Within r2SCAN meta-GGA, AuPd$_3$La$_2$Sb$_4$ [C222] is found to have an electronic DOS in a window of about ±0.4 eV centered on the Fermi energy of 0.360 states/eV per atom. The (100) face of ZrHfN$_2$O [I4mm] (film thickness 6.0 Å) was studied in TM, where its calculated electronic band gap equals 2.49 eV. A neutral V$_\text{Te}$ center (site 3 of 7) in Zn$_6$CdTe$_7$ [R3m] (42-atom simulation cell, with respect to the elemental phases) was studied in PET-OMAD-S (machine-learned potential), where its formation energy equals 3.22 eV. Within HISS, RhCoMgCa$_2$ [C2/c] (remark: doubtful: the cell and its end members may not have kept one structure) is found to have a ΔE$_{mix}$ vs. Immm Ca$_2$MgRh$_2$ and Immm Ca$_2$MgCo$_2$ of -77.68 meV per atom.